Mg and Ti co-doped wurtzite GaN (16.7% and 16.7% of cation sites, respectively), (0001) film at -2% biaxial strain, one quasi-random Ga32Mg8Ti8N48 cell, uniform polarization reversal through the layered hexagonal structure by r2SCAN+rVV10 → V/N_cation at the transition state 21.95 Å^3, axial ratio c/a at the transition state 1.600, theoretical band gap Eg (at the transition state) 1.51 eV
In and La co-doped wurtzite AlN (4.17% and 4.17% of cation sites, respectively), stress-free, one quasi-random Al44In2La2N48 cell, uniform polarization reversal through the layered hexagonal structure by r2SCAN+rVV10 → V/N_cation at the transition state 20.76 Å^3, axial ratio c/a at the transition state 1.281, theoretical band gap Eg (at the transition state) 2.97 eV